Crystal  Theory  Result
Pd substituting for one Ir atom at a depth of 2.3 Å in Al/Ir-terminated IrAl(110)  rev-vdW-DF2  Pd height above the topmost atoms of the clean surface -2.31 Å; Pd displacement from the ideal lattice site 0.03 Å; nearest Pd–Al separation 2.58 Å; nearest Pd–Ir separation 2.97 Å; AIM atomic charge q_Pd -1.16 e; Δr_max (host atoms) 0.08 Å
substitutional Pd at a site 1.4 Å below the Mo(100) surface  rev-vdW-DF2  Pd height above the topmost atoms of the clean surface -1.09 Å; Pd displacement from the ideal lattice site 0.35 Å; nearest Pd–Mo separation 2.83 Å; AIM atomic charge q_Pd -0.77 e; Δr_max (host atoms) 0.58 Å